Calculated properties

r2SCAN+rVV10 run on C26H30Cl2F2N4O2Pd (space group P-1, no. 2) finished: nearest-neighbour bond length d(N–H) = 1.01 angstrom, nearest-neighbour bond length d(H–C) = 1.08 angstrom, nearest-neighbour bond length d(C–O) = 1.22 angstrom, nearest-neighbour bond length d(N–C) = 1.29 angstrom, nearest-neighbour bond length d(C–F) = 1.35 angstrom, nearest-neighbour C–C distance = 1.38 angstrom
DFT-r2SCAN run on Ti5NbCo4 (space group P4/mmm) finished: nearest-neighbour bond length d(Ti–Co) = 2.58 angstrom, nearest-neighbour bond length d(Ti–Nb) = 2.90 angstrom
r2SCAN+rVV10 run on LiTlPaSe3 (space group P2_1/m, no. 11) finished: nearest-neighbour bond length d(Li–Se) = 2.54 angstrom, nearest-neighbour bond length d(Pa–Se) = 2.78 angstrom, nearest-neighbour bond length d(Tl–Se) = 3.35 angstrom
r2SCAN+U+rVV10 run on Rb2MnBr3Cl (space group Ama2, no. 40) finished: nearest-neighbour bond length d(Mn–Cl) = 2.37 angstrom, nearest-neighbour bond length d(Mn–Br) = 2.52 angstrom, nearest-neighbour bond length d(Rb–Br) = 3.28 angstrom
DFT-r2SCAN run on Hf2TaFe5B2 (space group P4/mbm) finished: nearest-neighbour bond length d(Fe–B) = 2.10 angstrom, nearest-neighbour bond length d(Ta–Fe) = 2.55 angstrom, nearest-neighbour bond length d(Hf–B) = 2.56 angstrom
DFT-r2SCAN run on ZrO2 (space group C2/m, no. 12) finished: nearest-neighbour bond length d(Zr–O) = 1.93 angstrom
DFT-r2SCAN run on Sr4Ag3Ga (space group Pmm2, no. 25) finished: nearest-neighbour bond length d(Ag–Ga) = 2.79 angstrom, nearest-neighbour Ag–Ag distance = 2.87 angstrom, nearest-neighbour bond length d(Sr–Ag) = 3.23 angstrom, nearest-neighbour bond length d(Sr–Ga) = 3.27 angstrom
r2SCAN+rVV10 run on Ba2ZnAs2 (space group Ibam, no. 72) finished: nearest-neighbour bond length d(Zn–As) = 2.58 angstrom, nearest-neighbour bond length d(Ba–Zn) = 3.25 angstrom
r2SCAN+U+rVV10 run on BaMnCl5 (space group Cc) finished: nearest-neighbour bond length d(Mn–Cl) = 2.27 angstrom, nearest-neighbour bond length d(Ba–Cl) = 3.16 angstrom
r2SCAN+rVV10 run on TlCaI3 (space group Cmcm, no. 63) finished: nearest-neighbour bond length d(Ca–I) = 3.09 angstrom, nearest-neighbour bond length d(Tl–I) = 3.43 angstrom
DFT-r2SCAN run on CaPd2 (space group P63/mmc) finished: nearest-neighbour Pd–Pd distance = 2.68 angstrom, nearest-neighbour bond length d(Ca–Pd) = 3.17 angstrom
r2SCAN+rVV10 run on C12H7FO3 (space group P-1, no. 2) finished: nearest-neighbour bond length d(C–H) = 1.08 angstrom, nearest-neighbour bond length d(C–O) = 1.21 angstrom, nearest-neighbour C–C distance = 1.36 angstrom, nearest-neighbour bond length d(C–F) = 1.36 angstrom
r2SCAN+rVV10 run on RbRe3Cl10 (space group C2/m) finished: nearest-neighbour bond length d(Re–Cl) = 2.27 angstrom, nearest-neighbour bond length d(Rb–Cl) = 3.20 angstrom
DFT-r2SCAN run on LaRh2Bi (space group R-3m, no. 166) finished: nearest-neighbour bond length d(Rh–Bi) = 2.76 angstrom, nearest-neighbour bond length d(La–Rh) = 2.91 angstrom
DFT-r2SCAN run on HfPt5As (space group P4/mmm, no. 123) finished: nearest-neighbour bond length d(Pt–As) = 2.57 angstrom, nearest-neighbour bond length d(Hf–Pt) = 2.83 angstrom, nearest-neighbour Pt–Pt distance = 2.83 angstrom
DFT-r2SCAN run on Sc2MgIr4In (space group P4/mmm, no. 123) finished: nearest-neighbour bond length d(Mg–Ir) = 2.74 angstrom, nearest-neighbour bond length d(Sc–Ir) = 2.74 angstrom, nearest-neighbour bond length d(Ir–In) = 2.77 angstrom
DFT-r2SCAN run on Ca2MgMnSe4 (space group P2/m) finished: nearest-neighbour bond length d(Mg–Se) = 2.77 angstrom, nearest-neighbour bond length d(Mn–Se) = 2.77 angstrom, nearest-neighbour bond length d(Ca–Se) = 2.93 angstrom
DFT-r2SCAN run on La3CuAl4 (space group Pmmn, no. 59) finished: nearest-neighbour bond length d(Cu–Al) = 2.55 angstrom, nearest-neighbour bond length d(La–Cu) = 2.94 angstrom
DFT-r2SCAN run on AlPu3S6 (space group Cmc2_1, no. 36) finished: nearest-neighbour bond length d(Al–S) = 2.25 angstrom, nearest-neighbour bond length d(Pu–S) = 2.71 angstrom
DFT-r2SCAN run on Ra2GdNpO6 (space group Fm-3m) finished: nearest-neighbour bond length d(Np–O) = 2.14 angstrom, nearest-neighbour bond length d(Gd–O) = 2.28 angstrom, nearest-neighbour bond length d(Ra–O) = 3.13 angstrom
r2SCAN+rVV10 run on Sr3PbBr8 (space group C222, no. 21) finished: nearest-neighbour bond length d(Sr–Br) = 3.02 angstrom, nearest-neighbour bond length d(Pb–Br) = 3.03 angstrom
r2SCAN+rVV10 run on Li2TeO3 (space group P-1, no. 2) finished: nearest-neighbour bond length d(Te–O) = 1.86 angstrom, nearest-neighbour bond length d(Li–O) = 1.92 angstrom
r2SCAN+rVV10 run on AuSbSe2 (space group R-3m, no. 166) finished: nearest-neighbour bond length d(Au–Se) = 2.39 angstrom, nearest-neighbour bond length d(Sb–Se) = 2.86 angstrom
DFT-r2SCAN run on TlNbF6 (space group Fm-3m, no. 225) finished: nearest-neighbour bond length d(Nb–F) = 1.91 angstrom, nearest-neighbour bond length d(Tl–F) = 2.81 angstrom